Simulation summary

formula & space group & case & method & energy relative to the unstrained cell [meV/atom] & mean in-plane stress, positive in tension [GPa] \\
\hline
C14H12N2O4 & No. 2 & -1.6% isotropic strain within the (001) plane & PET-OMAD-S+D3(BJ) (machine-learned potential) & 0.226 & -0.198 \\